Calculated properties

1. pyrochlore Lu$_2$Ti$_2$O$_7$, under uniaxial strain of -0.5% in the [001] direction: PET-OMAD-S+D3(BJ) (machine-learned potential) E(ε) − E(0) 0.273 meV atom⁻¹, σ (uniaxial, tension positive) -1.583 GPa